* In2GaAs3 in P21, neutral As self-interstitial, supercell of 24 atoms: hybrid DFT (HSE06) (remark: doubtful: a hybrid seldom loses a moment, so this one has probably kept a false state from its start) computed max. energy gap near EF 0.301 eV, computed energy of the lowest unoccupied state relative to the highest occupied state 0.000 eV, M_tot per cell 0.000 μB, maximum local spin moment 0.000 μB
* YFe4Sn6, (001)-cut slab, ~9 Å thick, indexed on the ordered crystal's axes: HISS magnetization M 0.91 μ_B/atom
* LaPtAuAl5 in Imm2: TM mean density of states in a window of roughly ±0.2 eV centred on EF 0.306 states/eV per atom
* Au4Cu4Ge in I4/mmm, Ga substituting for Au, 1 in 12: hybrid DFT (HSE06) (remark: doubtful) substitution energy -0.29 eV
* CsI2Br in Pnma, (010) surface, 13.1 Å film: r2SCAN+D4 electron affinity χ 3.77 eV
* Cs2Ni3Te4 in Fmmm: DFT-PBEsol cell volume per atom 30.2 Å³ per atom
* MgY2Pd3 in P4/mmm: DFT (LDA) cell volume per atom 18.5 Å³ per atom
* HfZr2TiO8 in Imm2: DFT-PBEsol cell volume per atom 12.0 Å³ per atom
* MgSc3Zn(110) surface in Cmcm, 9.1 Å thick film: DFT (r2SCAN) mean nearest-neighbour distance 2.901 Å, vertical distance between the film's topmost and bottommost nuclei 7.945 Å, shortest interatomic distance 2.744 Å
* Cd3SnAt8 in Pm: hybrid DFT (HSE06) effective mass of electrons 0.23 m₀
* ZrRhAs in P-62m: PET-OMat-S (machine-learned potential) wavenumber of the lowest-lying optical phonon at the Brillouin zone centre (negative if imaginary) 84.85 1/cm
* WRu2Pt in Cmcm: DFT (r2SCAN) cell volume per atom 14.3 Å³ per atom
* WCo4Al in P-3m1, (10-10) surface, 4.0 Å film: DFT (r2SCAN) mean nearest-neighbour distance 2.384 Å, vertical distance between the film's topmost and bottommost nuclei 2.714 Å, shortest interatomic distance 2.280 Å
* Y4Co2Pd in C2/m: DFT-PBEsol mean density of states in a window of roughly ±0.4 eV centred on EF 0.627 states/eV per atom
* MgV2O2F6 in C2, neutral F self-interstitial, supercell of 33 atoms: PBE0 (remark: doubtful) computed max. energy gap near EF 1.600 eV
* In2PSb in P-1, substitutional Te impurity at the P site (6-fold site), substitution level 1/9: DFT (r2SCAN) substitution energy -0.44 eV
* FeAsO4 in P-1: PBEsol+DMFT largest long-lived d-shell local moment in the paramagnetic state 4.705 μB, maximum equal-time d-shell moment 4.733 μB
* Ag2ZnSiO4 in Pc, substitutional Re impurity at the Zn site, substitution level 1/4: r2SCAN+D3(BJ)-ATM (remark: doubtful: it includes the strain energy of another functional's geometry) substitution energy 3.68 eV
* CsRbH2Cl4(100) surface in I422, 7.2 Å thick film: HISS+SOC electron affinity χ 1.33 eV
* RuCo3Cu in R3m, (11-20) surface, 7.6 Å film: DFT-PBEsol mean nearest-neighbour distance 2.374 Å, vertical distance between the film's topmost and bottommost nuclei 6.295 Å, shortest interatomic distance 2.308 Å
* Pb5Sn3SeTe7 in Cm, neutral Pb-site vacancy (site 2 of 5), vs. pure elements, 48 atoms/cell: r2SCAN-L (remark: doubtful: it includes the strain energy of another functional's geometry) formation enthalpy 1.52 eV
* Zn3GaAl12 in P4/mmm, neutral Zn-site vacancy (site 1 of 2), vs. pure elements, 32 atoms/cell: r2SCAN+rVV10 (remark: doubtful: it includes the strain energy of another functional's geometry) formation enthalpy 0.70 eV
* La2BiFeO6 in R3, neutral Cu interstitial, 30-atom cell: DD-RSH-CAM computed max. energy gap near EF 2.968 eV, computed energy of the lowest unoccupied state relative to the highest occupied state 2.968 eV, M_tot per cell 14 μB, maximum local spin moment 4.380 μB
* SrCaSi(110) surface in F-43m, 10.4 Å thick film: hybrid DFT (HSE06) electron affinity χ 2.54 eV
* Hf2IrSi2(100) surface in P4/mbm, 6.2 Å thick film: DFT (r2SCAN) mean density of states in a window of roughly ±0.2 eV centred on EF 0.607 states/eV per atom
* Be3CuS4 in P-43m: DFT (LDA) computed band-gap energy 0.00 eV
* α-Ga2O3(0001) surface, 6.7 Å thick film: rSCAN ionization potential 7.32 eV
* HfZr3C2S2 in P3m1: DFT-PBEsol mean density of states in a window of roughly ±0.4 eV centred on EF 0.217 states/eV per atom
* Pb2SnS2Se in P-3m1: HISS computed Eg (direct) 0.550 eV
* La2FeAlO6 in I4/m, (100) surface, 8.1 Å film: SOGGA (remark: not the ground state) magnetization M 0.50 μ_B/atom
* ScBi2SbTe6 in Pm: r2SCAN+rVV10 (remark: doubtful: it includes the strain energy of another functional's geometry) E_form -0.52 eV/atom
* ThTlAuSe3 in Cmcm: DFT (r2SCAN) (remark: doubtful: it includes the strain energy of another functional's geometry) E_form -1.17 eV/atom